First-principles data

r2SCAN+rVV10 predicts that Si2H6 adsorbed on Ru(0001), with a quarter layer of O in hcp hollows (2×2) (coverage 0.99 per nm², reacted: split into 2 × SiH2 (on O and Ru) and 2 × H (on Ru), 2 Si-H and 1 Si-Si bonds opened) has a shortest Si_ads–Ru_surf bond distance of 2.36 angstrom, a shortest Si_ads–O_surf bond distance of 1.71 angstrom and a shortest H_ads–Ru_surf bond distance of 1.66 angstrom.